Calculated properties

Q: What does HSE06 on r²SCAN geometries give for an O atom (bonded to 1 Ga and 3 Zn; 3.10 Å from the defect) at an O vacancy (charge +2; the missing O was bonded to 1 In, 1 Ga and 1 Zn; nearest metals Zn at 2.4 Å, In at 2.5 Å, Ga at 2.7 Å, Zn at 3.0 Å and In at 3.2 Å) in amorphous InGaZnO4 of low density (5.53 g/cm³) (remark: such values missed their lab check; a learned potential made the glass)?
A: The quadrupole coupling C_Q of ¹⁷O is -2.52 MHz.

Task: estimate the r²SCAN result for an O atom (bonded to 2 In and 2 Ga; 3.82 Å from the defect) at an O vacancy (charge 0; the missing O was bonded to 3 In; nearest metals In at 1.8 Å, In at 2.2 Å, In at 2.3 Å, In at 2.8 Å and Ga at 3.8 Å) in amorphous In-Ga mixed oxide with a molar In-to-Ga ratio of 3:1 (remark: such values missed their lab check; a learned potential made the glass).
Answer: quadrupole coupling C_Q of ¹⁷O 1.94 MHz and field-gradient asymmetry η 0.74

Q: What does LAK on r²SCAN geometries give for an O atom (bonded to 3 Ga and 1 Zn; 3.24 Å from the defect) at interstitial H (charge +1; as a hydroxyl; nearest metals Ga at 2.4 Å, In at 2.4 Å, Zn at 2.5 Å, Ga at 2.6 Å and Ga at 2.9 Å) in amorphous In-Ga-Zn oxide (In:Ga:Zn = 2:3:1) (remark: such values missed their lab check; a learned potential made the glass)?
A: The quadrupole coupling C_Q of ¹⁷O is 2.36 MHz.

Task: estimate the HSE06 on r²SCAN geometries result for an O atom (bonded to 1 In and 2 Ga; to 2 In and 2 Ga without the defect; 3.32 Å from the defect) at an O vacancy (charge +2; the missing O was bonded to 2 In, 1 Ga and 1 Zn; nearest metals Zn at 1.9 Å, Ga at 2.0 Å, In at 2.4 Å, In at 2.6 Å and Ga at 3.3 Å) in amorphous oxide with a metal composition of In:Ga:Zn = 2:1:2 (remark: such values missed their lab check; a learned potential made the glass).
Answer: quadrupole coupling C_Q of ¹⁷O 4.73 MHz

Task: estimate the r²SCAN with semicore states result for an O atom (bonded to 2 In and 1 Ga at 1.82 to 2.11 Å) in amorphous In-Ga mixed oxide with a molar In-to-Ga ratio of 1:1 (defect-free, quenched sample 3) (remark: such values missed their lab check; a learned potential made the glass).
Answer: quadrupole coupling C_Q of ¹⁷O 5.76 MHz

Task: estimate the LAK on r²SCAN geometries result for an O atom (bonded to 1 In, 1 Ga and 1 Zn; 2.95 Å from the defect) at an O vacancy holding one H (charge +1; as H on metal; the missing O was bonded to 1 In, 2 Ga and 1 Zn; nearest metals Ga at 1.8 Å, Ga at 2.1 Å, In at 2.2 Å, Zn at 2.4 Å and Zn at 3.6 Å) in amorphous oxide with a metal composition of In:Ga:Zn = 1:2:1 (remark: such values missed their lab check; a learned potential made the glass).
Answer: quadrupole coupling C_Q of ¹⁷O 4.08 MHz

Task: estimate the r²SCAN result for an O atom (bonded to 2 In and 2 Zn at 1.94 to 2.25 Å) in amorphous oxide with a metal composition of In:Ga:Zn = 2:1:1 (defect-free, quenched sample 2) (remark: such values missed their lab check; a learned potential made the glass).
Answer: quadrupole coupling C_Q of ¹⁷O -1.04 MHz and field-gradient asymmetry η 0.57

Q: What does LAK on r²SCAN geometries give for an O atom (bonded to 1 Ga and 3 Zn at 1.84 to 2.14 Å) in amorphous Ga-Zn oxide (Ga:Zn = 1:2) (defect-free, quenched sample 1) (remark: such values missed their lab check; a learned potential made the glass)?
A: The quadrupole coupling C_Q of ¹⁷O is 2.91 MHz.

Q: What does HSE06 on r²SCAN geometries give for an O atom (bonded to 2 In and 3 Zn; 2.70 Å from the defect) at an O vacancy (charge +2; the missing O was bonded to 2 In and 2 Zn; nearest metals In at 2.2 Å, Zn at 2.5 Å, Zn at 2.5 Å, In at 2.7 Å and In at 3.2 Å) in amorphous In-Zn mixed oxide with a molar In-to-Zn ratio of 1:3 (remark: such values missed their lab check; a learned potential made the glass)?
A: The quadrupole coupling C_Q of ¹⁷O is 1.63 MHz.

Q: What does HSE06 on r²SCAN geometries give for an O atom (bonded to 1 In, 1 Ga and 1 Zn; 3.67 Å from the defect) at interstitial H (charge -1; as a hydroxyl; nearest metals Zn at 2.6 Å, In at 2.6 Å, In at 2.7 Å, Ga at 2.8 Å and Ga at 3.1 Å) in amorphous oxide with a metal composition of In:Ga:Zn = 4:2:3 (remark: such values missed their lab check; a learned potential made the glass; it may ionize in a larger cell; metals trap two of the electrons, and in HSE06 such forms are almost never as stable as charge +1)?
A: The quadrupole coupling C_Q of ¹⁷O is 5.68 MHz.